Calculated properties

We ran ωB97X-D3(BJ) on the product complex of the gas-phase protolysis MoCp(CO)2(NO) + CH3OH → Mo(CH3O)(CO)2(NO) + CpH (singlet state) and found that its separation of the hydrogen and carbon atoms between which the reaction forms a bond is 1.11 angstrom and its hydrogen-carbon bond order from Mayer analysis for the bond that the reaction forms is 0.91. When the reactant complex of the gas-phase reaction Hf(MeCp)2(CH3)2 + HOSiH2OSiH2OH → Hf(OSiH2OSiH2OH)(MeCp)2(CH3) + CH4 (singlet; second reactant: a molecular model of a pair of neighbouring silanols; surface modeled: silica) is calculated with ωB97X-D3(BJ), the separation of the hydrogen and carbon atoms between which the reaction forms a bond is 2.43 angstrom and the hydrogen-carbon bond order from Mayer analysis for the bond that the reaction forms is 0.05. We ran ωB97X-D3(BJ) on the reactant complex of the gas-phase reaction Al(CH3CH(CH3)O)(CH3)2 + B(OH)(OSiH3)2 → Al(OB(OSiH3)2)(CH3CH(CH3)O)(CH3) + CH4 (singlet; second reactant: a molecular model of boron's hydroxyl; surface modeled: silica) and found that its separation of the hydrogen and carbon atoms between which the reaction forms a bond is 3.27 angstrom and its hydrogen-carbon bond order from Mayer analysis for the bond that the reaction forms is 0.00. When the transition structure for gas-phase silyl-group transfer between AlH(CH3)2 and SiHCl3 to form AlH(SiCl3)(CH3) and CH4 (reaction path with 2S+1 = 1) is calculated with ωB97X-D3(BJ), the bond-forming H···C distance is 1.52 angstrom and the MBO of the forming H–C bond is 0.30. When the transition state of the gas-phase reaction CoCp(CO)2 + Si(OH)4 → Co(OSi(OH)3)(CO)2 + CpH (singlet path; second reactant: a molecular model of a silanol, in a model with no Si-H; surface modeled: silica) is calculated with ωB97X-D3(BJ), the bond-forming H···C distance is 1.31 angstrom and the MBO of the forming H–C bond is 0.55. We ran ωB97X-D3(BJ) on the gas-phase reaction CoCp(CO)2 + Si(NH2)4 → Co(NHSi(NH2)3)(CO)2 + CpH (second reactant: a molecular model of an amino group; surface modeled: silicon nitride) and found that its H-C bond length in the second product (bond formed by the reaction) is 1.11 angstrom and its Mayer bond order of the second product's new hydrogen–carbon bond is 0.92. We ran ωB97X-D3(BJ) on the gas-phase protolysis MoH2Cp2 + HCOOH → MoH2(HCOO)Cp + CpH and found that its H-C bond length in the second product (bond formed by the reaction) is 1.11 angstrom and its Mayer bond order of the second product's new hydrogen–carbon bond is 0.92. When the reactant complex of the gas-phase protolysis Al(C2H5)3 + CH3OH → Al(C2H5)2(CH3O) + C2H6 (singlet) is calculated with ωB97X-D3(BJ), the separation of the hydrogen and carbon atoms between which the reaction forms a bond is 2.92 angstrom and the hydrogen-carbon bond order from Mayer analysis for the bond that the reaction forms is 0.00. We ran ωB97X-D3(BJ) on the reactant complex of the gas-phase protolysis Ru(EtCp)2 + HCOOH → Ru(EtCp)(HCOO) + EtCpH (singlet; EtCpH: 1-ethylcyclopentadiene) and found that its separation of the hydrogen and carbon atoms between which the reaction forms a bond is 2.52 angstrom and its hydrogen-carbon bond order from Mayer analysis for the bond that the reaction forms is 0.03. We ran ωB97X-D3(BJ) on the product complex of the gas-phase protolysis Pt(MeCp)(CH3)3 + HI → Pt(CH3)3I + MeCpH (singlet; MeCpH: 1-methylcyclopentadiene) and found that its separation of the hydrogen and carbon atoms between which the reaction forms a bond is 1.10 angstrom and its hydrogen-carbon bond order from Mayer analysis for the bond that the reaction forms is 0.92. We ran ωB97X-D3(BJ) on the transition state of the gas-phase reaction Hf(CH3)2Cp2 + SiH3NHSiH3 → Hf(N(SiH3)2)(CH3)Cp2 + CH4 (singlet path; second reactant: a molecular model of an imide bridge; surface modeled: silicon nitride) and found that its bond-forming H···C distance is 1.45 angstrom and its MBO of the forming H–C bond is 0.45. We ran ωB97X-D3(BJ) on the transition state of the gas-phase protolysis Ru(C2H5)Cp(CO)2 + CH3CH(CH3)OH → Ru(CH3CH(CH3)O)Cp(CO)2 + C2H6 (reaction path with 2S+1 = 1) and found that its bond-forming H···C distance is 1.29 angstrom and its MBO of the forming H–C bond is 0.52. When the transition state of the gas-phase silylation MoH2Cp2 + SiH4 → MoH2(SiH3)Cp + CpH (reaction path with 2S+1 = 1) is calculated with ωB97X-D3(BJ), the bond-forming H···C distance is 1.59 angstrom and the MBO of the forming H–C bond is 0.30. We ran ωB97X-D3(BJ) on the transition state of the gas-phase protolysis Ni(CH2CHCH2)Cp + CH3OH → Ni(CH3O)Cp + CH3CHCH2 (triplet path) and found that its bond-forming H···C distance is 1.42 angstrom and its MBO of the forming H–C bond is 0.52. When the gas-phase protonolysis TS for Zn(C2H5)2 + (CH3)2NNH2 → Zn(CH3N(CH3)NH)(C2H5) + C2H6 (reaction path with 2S+1 = 1) is calculated with ωB97X-D3(BJ), the bond-forming H···C distance is 1.45 angstrom and the MBO of the forming H–C bond is 0.47. When the transition state of the gas-phase protolysis Ir(EtCp)(chd) + HCl → Ir(chd)Cl + EtCpH (singlet path; EtCpH: 1-ethylcyclopentadiene, chd: 1,3-cyclohexadiene) is calculated with ωB97X-D3(BJ), the bond-forming H···C distance is 1.17 angstrom and the MBO of the forming H–C bond is 0.73. We ran ωB97X-D3(BJ) on the transition state of the gas-phase reaction Al(CH3CH(CH3)O)(CH3)2 + Si(OH)2(OSiH3)2 → Al(OSi(OH)(OSiH3)2)(CH3CH(CH3)O)(CH3) + CH4 (singlet path; second reactant: a molecular model of a geminal silanol; surface modeled: silica) and found that its bond-forming H···C distance is 1.50 angstrom and its MBO of the forming H–C bond is 0.38. We ran ωB97X-D3(BJ) on the encounter complex in the gas-phase protolytic reaction of Al(CH3)3 with H2O2 yielding Al(CH3)2(OOH) and CH4 (singlet state) and found that its separation of the hydrogen and carbon atoms between which the reaction forms a bond is 2.16 angstrom and its hydrogen-carbon bond order from Mayer analysis for the bond that the reaction forms is 0.06. We ran ωB97X-D3(BJ) on the transition state of the gas-phase silylation RuCp2 + SiH4 → Ru(SiH3)Cp + CpH (singlet path, step 2 of 2) and found that its separation of the hydrogen and carbon atoms between which the reaction forms a bond is 1.60 angstrom and its hydrogen-carbon bond order from Mayer analysis for the bond that the reaction forms is 0.36. We ran ωB97X-D3(BJ) on the reactant complex of the gas-phase protolysis WH2Cp2 + HCOOH → WH2(HCOO)Cp + CpH (singlet state) and found that its separation of the hydrogen and carbon atoms between which the reaction forms a bond is 2.74 angstrom and its hydrogen-carbon bond order from Mayer analysis for the bond that the reaction forms is 0.00. We ran ωB97X-D3(BJ) on the transition state of the gas-phase protolysis Ru(dmpd)2 + HCl → Ru(dmpd)Cl + Hdmpd (singlet path, step 1 of 2; Hdmpd: 2,4-dimethyl-1,3-pentadiene, dmpd: 2,4-dimethylpentadienyl) and found that its separation of the hydrogen and carbon atoms between which the reaction forms a bond is 1.41 angstrom and its hydrogen-carbon bond order from Mayer analysis for the bond that the reaction forms is 0.38. We ran ωB97X-D3(BJ) on the reactant complex of the gas-phase reaction Ru(EtCp)(dmpd) + Si(OH)(NH2)3 → Ru(OSi(NH2)3)(EtCp) + Hdmpd (singlet; second reactant: a molecular model of a silanol on nitride; surface modeled: silicon nitride; Hdmpd: 2,4-dimethyl-1,3-pentadiene, dmpd: 2,4-dimethylpentadienyl) and found that its separation of the hydrogen and carbon atoms between which the reaction forms a bond is 2.41 angstrom and its hydrogen-carbon bond order from Mayer analysis for the bond that the reaction forms is 0.03. We ran ωB97X-D3(BJ) on the gas-phase reaction Ru(EtCp)2 + Si(OH)(NH2)3 → Ru(OSi(NH2)3)(EtCp) + EtCpH (second reactant: a molecular model of a silanol on nitride; surface modeled: silicon nitride; EtCpH: 1-ethylcyclopentadiene) and found that its H-C bond length in the second product (bond formed by the reaction) is 1.11 angstrom and its Mayer bond order of the second product's new hydrogen–carbon bond is 0.92. We ran ωB97X-D3(BJ) on the transition state of the gas-phase reaction CoCp(CO)2 + C6H5OH → Co(OC6H5)(CO)2 + CpH (triplet path; second reactant: a molecular model of a phenolic hydroxyl; surface modeled: an oxidised carbon mask, or a resist) and found that its bond-forming H···C distance is 1.28 angstrom and its MBO of the forming H–C bond is 0.60. We ran ωB97X-D3(BJ) on the transition state of the gas-phase reaction Ru(EtCp)(dmpd) + Si(OH)4 → Ru(OSi(OH)3)(dmpd) + EtCpH (singlet path; second reactant: a molecular model of a silanol, in a model with no Si-H; surface modeled: silica; EtCpH: 1-ethylcyclopentadiene, dmpd: 2,4-dimethylpentadienyl) and found that its bond-forming H···C distance is 1.34 angstrom and its MBO of the forming H–C bond is 0.55. When the first-order saddle point on the gas-phase protolysis pathway from SiH(CH3)3 + HI to SiHI(CH3)2 + CH4 (reaction path with 2S+1 = 1) is calculated with ωB97X-D3(BJ), the bond-forming H···C distance is 1.23 angstrom and the MBO of the forming H–C bond is 0.52. When the complex of Rh(CH2CHCH2)2(SiCl3) with CH3CHCH2 resulting from gas-phase silyl group transfer between Rh(CH2CHCH2)3 and SiHCl3 (singlet state) is calculated with ωB97X-D3(BJ), the separation of the hydrogen and carbon atoms between which the reaction forms a bond is 1.10 angstrom and the hydrogen-carbon bond order from Mayer analysis for the bond that the reaction forms is 0.95. We ran ωB97X-D3(BJ) on the addition reaction MoO2F2 + CH3OH → Mo(OHCH2O)(OH)F2 in the gas phase and found that its H···C distance for the cleaved bond in the product is 4.30 angstrom, its H-C Mayer BO (cleaved bond, product) is 0.00, its length of the newly formed H–O bond in the product is 0.97 angstrom, its Mayer bond order of the new H-O bond in the product is 0.94, its length of the newly formed C–O bond in the product is 1.39 angstrom and its Mayer bond order of the new C-O bond in the product is 0.97. We ran ωB97X-D3(BJ) on the encounter complex in the gas-phase protolytic reaction of Al(C2H5)3 with HCOOH yielding Al(C2H5)2(HCOO) and C2H6 (singlet state) and found that its separation of the hydrogen and carbon atoms between which the reaction forms a bond is 1.95 angstrom and its hydrogen-carbon bond order from Mayer analysis for the bond that the reaction forms is 0.10. We ran ωB97X-D3(BJ) on the transition state of the gas-phase addition MoO2F2 + HCHO → Mo(HCOO)(OH)F2 (triplet path, step 1 of 2) and found that its H–C distance (bond broken in the reaction) is 1.10 angstrom, its bond order (Mayer) of the H–C bond broken on going from reactants to products is 0.93, its separation of the hydrogen and oxygen atoms between which the reaction forms a bond is 2.97 angstrom, its hydrogen-oxygen bond order from Mayer analysis for the bond that the reaction forms is 0.00, its separation of the carbon and oxygen atoms between which the reaction forms a bond is 2.04 angstrom and its carbon-oxygen bond order from Mayer analysis for the bond that the reaction forms is 0.27. We ran ωB97X-D3(BJ) on the transition state of the gas-phase reaction Hf(N(CH3)2)3Cp + SiH3OH → Hf(N(CH3)2)3(OSiH3) + CpH (singlet path; second reactant: a molecular model of a lone silanol, in its smallest model; surface modeled: silica) and found that its bond-forming H···C distance is 1.33 angstrom and its MBO of the forming H–C bond is 0.54. We ran ωB97X-D3(BJ) on the transition state of the gas-phase protolysis Pt(MeCp)(CH3)3 + HCOOH → Pt(HCOO)(MeCp)(CH3)2 + CH4 (singlet path, step 1 of 2) and found that its separation of the hydrogen and carbon atoms between which the reaction forms a bond is 1.26 angstrom and its hydrogen-carbon bond order from Mayer analysis for the bond that the reaction forms is 0.57.